DFT results

r2SCAN shifted to the HSE06 gap run on LaVO₄ (lanthanum vanadium oxide) (space group No. 88) finished: direct absorption onset at α = 1 μm⁻¹ = 4.84 eV, computed optical absorption onset relative to Eg = 0.15 eV, direct absorption onset at α = 10 μm⁻¹ = 4.95 eV, α at 589 nm (direct transitions only) = 0.00 per μm, ideal solar cell efficiency for a 0.5 μm thick absorber with direct absorption only = 0.0 %
r2SCAN run on PbRe₂O₆ (lead rhenium oxide) (space group No. 166) finished: Pb 6s orbital occupancy per atom = 1.9, occupied Pb 6s band center relative to the Fermi level = -7.97 eV, Pb 6p orbital occupancy per atom = 0.9, occupied Pb 6p band center relative to the Fermi level = -5.14 eV, Re 5d orbital occupancy per atom = 4.4, occupied Re 5d band center relative to the Fermi level = -5.00 eV
r2SCAN run on YScAg4 (space group C2/m) finished: first-neighbor distance r(Ag–Ag) = 2.87 Å, Sc–Ag nearest-neighbor distance = 2.92 Å, Y–Ag nearest-neighbor distance = 3.01 Å
r2SCAN run on NiPd₃Ge₄ (nickel palladium germanide) (space group No. 6) finished: nickel electric field gradient (Vzz) = -1.17 ×10²¹ V/m², asymmetry parameter of the electric field gradient at Ni = 0.36, magnitude of the Ni quadrupole coupling constant = 4.59 MHz, highest-frequency Ni NQR line = 2.34 MHz
r2SCAN run on KZn(BH₄)₃ (space group No. 146) finished: bulk modulus = 8 GPa
r2SCAN+rVV10 run on BiCu2GaSe4 (space group I-42m) finished: in-plane electron effective mass m*ab = 0.43 m0, effective electron mass in the c direction = 1.6 m0
r2SCAN+rVV10 run on TlAuTc₂O₈ (thallium gold technetium oxide) (space group No. 12) finished: Tc–O nearest-neighbor distance = 1.70 Å, Au–O nearest-neighbor distance = 2.24 Å, Tl–O nearest-neighbor distance = 2.73 Å
r2SCAN run on LiCo₅Se₈ (lithium cobalt selenide) (space group No. 216) finished: μ0M = 0.093 T, spin polarization P at the Fermi energy = 75 %
r2SCAN+rVV10 run on Y₈CuTe₄Se₃ (space group No. 166) finished: N_4d(EF) of Y in states/(eV·Y atom) = 0.86, N_3d(EF) of Cu in states/(eV·Cu atom) = 0.099, N_5s(EF) of Te in states/(eV·Te atom) = 0.004, N_5p(EF) of Te in states/(eV·Te atom) = 0.14, N_4p(EF) of Se in states/(eV·Se atom) = 0.060
r2SCAN+rVV10 run on Tb₇PtI₁₂ (terbium platinum iodide) (space group No. 148) finished: net magnetisation without the 4f contribution = 0.00 μB per formula unit
r2SCAN run on HoFe₂Si₂ (holmium iron silicide) (space group No. 139) finished: Bader partial charge averaged over Ho sites = 1.58 e, Bader partial charge averaged over Fe sites = 0.04 e, Bader partial charge averaged over Si sites = -0.83 e
r2SCAN run on Rb₃BiV₂O₈ (rubidium bismuth vanadium oxide) (space group No. 164) finished: Rb 4p orbital occupancy per atom = 6.0, VBM-referenced center of mass of the occupied Rb 4p partial DOS = -8.84 eV, Bi 6s orbital occupancy per atom = 1.7, VBM-referenced center of mass of the occupied Bi 6s partial DOS = -7.34 eV, Bi 6p orbital occupancy per atom = 1.2, VBM-referenced center of mass of the occupied Bi 6p partial DOS = -3.84 eV